First-principles data

Sr2CuFeO6 [Fm-3m, cubic] by DFT-r2SCAN → G-modulus 83 GPa, E-modulus 211 GPa
ordered In1.5Ga0.5O3 [Ia-3, cubic], Pd_i by r2SCAN, against HSE06's band edges → position of the defect's donor level below E_CBM 0.46 eV, depth of the defect's deepest level from the nearer band edge 1.12 eV
Sm2Co5B4 [Fmmm, orthorhombic] by DFT-r2SCAN (remark: 4f moments left out) → magnetic moment per atom 0.05 Bohr magnetons per atom
TaW2B4 [Immm, orthorhombic], (015) surface by DFT-r2SCAN → E_surf 2.26 J/m^2
chalcopyrite AgAlSe2 [I-42d], interstitial S by the study of a defect in DD-RSH-CAM (with r2SCAN's lattice and size correction) → depth of the defect donor level below the conduction band edge (DD-RSH-CAM functional) 2.32 eV, acceptor charge transition level (CTL) of the defect above EV in DD-RSH-CAM 2.45 eV, min(ET − EV, EC − ET) for the deepest defect level in DD-RSH-CAM 0.64 eV
CoPt8 [I4/mmm], (211) surface by DFT-r2SCAN → E_surf 2.02 J/m^2
Mg31WC48 [Cm, monoclinic] by DFT-r2SCAN → magnetic moment per atom 0.00 Bohr magnetons per atom
ZrTe3 [P21/m] by r2SCAN+D4 → formation energy from the elements -0.83 eV per atom
Al3GeCN3 [Pm, monoclinic], (011) surface by DFT-r2SCAN (remark: may be polar) → E_surf 2.46 J/m^2
Zr6Ir7Ga16 [Fm-3m, cubic] by DFT-r2SCAN → formation energy from the elements -0.67 eV per atom
K16PbSi7Se8S16 [Cm, monoclinic] by DFT-HSE06 → theoretical Eg (with SOC) 2.29 eV
CeNi2Al3 [P6/mmm, hexagonal] by DFT-r2SCAN → average volume per atom 16.1 Å³ per atom
PrTaO4 [P21/c, monoclinic], (100) surface by DFT-r2SCAN → E_surf 0.97 J/m^2
cubic ZrO2 [Fm-3m], neutral O vacancy, O-rich by DFT-r2SCAN → formation enthalpy 6.14 eV
TiMoN2 [Pmmn, orthorhombic] by DFT-r2SCAN → average volume per atom 9.7 Å³ per atom
ThPt2 [I4/mmm, tetragonal] by r2SCAN+rVV10 → G-modulus 70 GPa, E-modulus 184 GPa